Calculated properties

(321)-oriented Sr4TiTa3O12 surface [Im-3m]
functional: r²SCAN
surface energy: 1.44 J/m²

K2HfReO6 [P-6m2], (10-11) surface
functional: r2SCAN+rVV10
remark: may be polar
surface energy: 0.87 J/m²

(121)-oriented Mn2FeB4 surface [Immm]
functional: r²SCAN
surface energy: 2.01 J/m²

(110)-oriented NaGaTe2 surface [I4/mcm]
functional: r2SCAN+rVV10
surface energy: 0.29 J/m²

(110)-oriented HfTiO surface [Cmmm]
functional: r²SCAN
surface energy: 1.81 J/m²

(010)-oriented KNaMg2H2F4 surface [Cmmm]
functional: r2SCAN+rVV10
surface energy: 0.58 J/m²

(SOF3)(BF4) [R3m], (10-11) surface
functional: r2SCAN+rVV10
surface energy: 0.27 J/m²

(101)-oriented HfZrRuPtSnTe surface [Pmm2]
functional: r²SCAN
remark: may be polar
surface energy: 1.55 J/m²

(10-11)-oriented BaY3(O2)F9 surface [P-6m2]
functional: r2SCAN+rVV10
surface energy: 0.65 J/m²

(100)-oriented Ac3C4 surface [Cmmm]
functional: r²SCAN
surface energy: 0.93 J/m²

(100)-oriented CsSnBi surface [P-4m2]
functional: r²SCAN
surface energy: 0.17 J/m²

(101)-oriented HfSn2S4 surface [Pnma]
functional: r²SCAN
surface energy: 0.19 J/m²

AgGa3 [Pm-3m], (111) surface
functional: r2SCAN+rVV10
surface energy: 0.46 J/m²

(10-1)-oriented CaNi3O5 surface [P21/m]
functional: r²SCAN
surface energy: 1.06 J/m²

(101)-oriented Co3NiB2 surface [Pma2]
functional: r²SCAN
surface energy: 2.67 J/m²

(01-12)-oriented AgScSe2 surface [P3m1]
functional: r²SCAN
surface energy: 0.38 J/m²